formula, space group, case, theory, remark, result
InGa2AlSb4, #82, +2% uniaxial strain along [110], HSE, -, "theoretical direct gap E_g,dir 0.847 eV; E_strain 2.994 meV atom⁻¹; σ (uniaxial, tension positive) 1.562 GPa"
pyrochlore Lu2V2O7, #227, "+2.4% uniaxial strain along [110], other dimensions held", MACE-MPA-0 (machine-learned potential), without LO-TO splitting, highest-frequency Γ mode without LO–TO splitting 630 cm-1